compound	symmetry	case	experimental value	functional	remark	computed band-gap energy [eV]
RbPbCl3	No. 63	-	-	DFT-HSE06	-	4.13
LuCuS2	No. 156	-	-	DFT-HSE06	-	2.41
Pd(OH)2	No. 164	-	-	DFT-HSE06	-	2.74
Ti2Pd2Pb	No. 127	-	-	DFT-r2SCAN	-	0.00
Na3GdO3	No. 162	-	-	DFT-r2SCAN	-	3.13
RbNa2AuS2	No. 58	-	-	DFT-HSE06	-	3.23
Rb3CoF6	No. 225	ISPIN = 1	-	r2SCAN+U	-	3.96
La2Rh2Pb	No. 127	-	-	DFT-r2SCAN	-	0.00
BHF2	P3121	-	-	DFT-HSE06	-	9.29
Rb3VO4	No. 9	-	-	DFT-HSE06	-	5.59
(CH5N)(S6)2	P1	-	-	rev-vdW-DF2	-	1.68
Au3TaS4	No. 215	-	-	DFT-HSE06	-	1.32
Mg2CrO4	No. 227	-	-	r2SCAN+U	-	1.88
TaOF3	No. 82	-	-	DFT-HSE06	-	6.27
trilayer Ruddlesden–Popper Pr4Ni3O10	No. 139	-	-	r2SCAN+U	4f levels left out	0.00
Bi2TeSI2	No. 31	-	-	HSE06+D3	-	1.80
Ag3SI	No. 146	-	Ag3SI (β, Pm-3m): optical gap = 1.11 eV (298 K, annealed, photoacoustic spectroscopy)	HSE06+D3	-	1.56
Li3NbO4	No. 152	-	-	DFT-r2SCAN	-	4.01
tetragonal Rb2KInF6	-	-	-	DFT-HSE06	-	7.63
Rh2MnAl	Fm-3m	-	-	r2SCAN+rVV10	-	0.00
LiUSb2	No. 129	-	-	r2SCAN+rVV10	-	0.00
MgZn2S3	Cmc21	-	-	DFT-r2SCAN	-	3.25
KAuSe	No. 63	-	-	DD-r2SCANH with spin-orbit coupling	-	3.29
GaOI	P4/nmm	-	-	r2SCAN+D4	-	0.44